Formula, Case, Functional, Remark, Result
aniline adsorbed on bare β-Ga2O3(010), "not dissociated, surface concentration 0.73E14 cm-2", r²SCAN+rVV10, "the surface is metastable, as it has a lower form", net Bader charge on the adsorbate 0.21 e; vacuum level shift on adsorption -1.21 eV
Ir(CH2CHCH)* on Al/Ir-terminated IrAl(110), -, rev-vdW-DF2, -, net Bader charge on the adsorbate -0.94 e; work function change on adsorption (one adsorbate per 1.02 nm²) -0.55 eV; highest harmonic wavenumber of the adsorbate 3101 cm-1
"SiH2SiH2 adsorbate on NiSi2(111), Si-terminated", -, rev-vdW-DF2, -, net Bader charge on the adsorbate 0.16 e; work function change on adsorption (one adsorbate per 1.15 nm²) -0.03 eV; highest harmonic wavenumber of the adsorbate 2122 cm-1
"HNMe2 adsorbed on TiN(111), with a full layer of NH in the places of the next N", "not dissociated, surface concentration 1.08E14 cm-2", r²SCAN+rVV10, an idealized termination, net Bader charge on the adsorbate -0.02 e; work function change on adsorption 0.28 eV
Al(N(CH3)2)Cl(ads) on CoAl(110) (Al/Co-terminated), -, rev-vdW-DF2, -, net Bader charge on the adsorbate 0.19 e; work function change on adsorption (one adsorbate per 0.91 nm²) -0.09 eV; highest harmonic wavenumber of the adsorbate 2978 cm-1
CH4 on CH-precovered Ru(0001) (13.8 CH/nm²), surface cell area 1.02 nm², rev-vdW-DF2, -, net Bader charge on the adsorbate -0.01 e; work function change on adsorption 0.02 eV; highest harmonic wavenumber of the adsorbate 3058 cm-1
"BuNH2 adsorbed on bare θ-TaN(0001), ending in Ta", "not dissociated, surface concentration 1.12E14 cm-2", r²SCAN+rVV10, "the surface is metastable, as it has a lower form", net Bader charge on the adsorbate -0.05 e; work function change on adsorption -1.43 eV
Si adatom on Al/Ni-terminated NiAl(110), -, rev-vdW-DF2, -, net Bader charge on the adsorbate -0.34 e; work function change on adsorption (one adsorbate per 0.94 nm²) 0.03 eV; highest harmonic wavenumber of the adsorbate 260 cm-1